At the r²SCAN on r²SCAN+rVV10 geometries level, a surface Rh atom (bonded to H and 9 Rh, and to As of the adsorbate; 0.1 Å above the adsorbate-free surface's top heavy atom; one of 3 alike) beside reacted AsH3 (split into As (on Rh) and 3 × H (on Rh)) on pristine Rh(111) (coverage 1.01 per nm²) (remark: other products may be lower) shows a net Bader charge of the rhodium atom in the ground state of -0.07 e and a Bader charge on Rh in the core-hole state, including the charge of the hole of -0.18 e.